cubic BaCrO$_{6}$SrTa [F$\bar{4}$3m] was studied in PBEsol+U (remark: not the ground state; doubtful: it includes the strain energy of another functional's geometry), where its ΔE$_{mix}$ vs. I4/m Sr$_{2}$CrTaO$_{6}$ and I4/m Ba$_{2}$CrTaO$_{6}$ equals 7.993 meV per atom.